Simulation summary

amorphous HfO2 on monolayer WS2, O dangling bond (backed by three Hf) (charge -1; 1.6 Å into the amorphous HfO2 from the interface; nearest its centre are O at 0.0 Å, Hf at 2.1 Å and Hf at 2.2 Å) in a stack; PBEsol on HSE06+D3(BJ) geometries (remark: atoms' shifts narrowly missed their lab check; one small model of the interface); defect-induced O 1s BE shift in the initial-state approximation (one atom, 0.0 Å from the defect center) -1.49 eV; defect-induced Hf 4f BE shift in the initial-state approximation (one atom, 2.1 Å from the defect center) -0.34 eV; defect-induced initial-state Hf 4f binding-energy shift for one atom 2.2 Å from the defect center (lower-valued of 2 site types at that distance) -0.34 eV; change in Hf 4f binding energy on introducing the defect (initial-state model, single atom, higher in value of 2 kinds of site 2.2 Å from the defect centre) -0.25 eV; defect-induced O 1s BE shift in the initial-state approximation (one atom, 2.4 Å from the defect center) -0.20 eV; defect-induced initial-state O 1s binding-energy shift for one atom 2.6 Å from the defect center (lower-valued of 2 site types at that distance) -0.39 eV